First-principles data

crystal & space group & theory & optical dielectric constant calculated with r2SCAN \\
\hline
potassium magnesium hydride (KMgH₃) & Pm3̄m & r2SCAN meta-GGA & 3.29 \\
Sn₄SeS₃ & P1̄ & r2SCAN meta-GGA & 13.15 \\
magnesium cadmium telluride (MgCdTe₂) & P4̄m2 & r2SCAN meta-GGA & 6.05 \\
MgGeAs2 & I-42d & r2SCAN meta-GGA & 10.00 \\